Task: estimate the DFT (PBEsol) result for a neutral vacant Pd site in Ba₄PtPd₂ (space group I4̄2d) (cell size N_atoms = 28).
Answer: average DOS within approximately ±0.4 eV of the Fermi level 0.560 states/eV per atom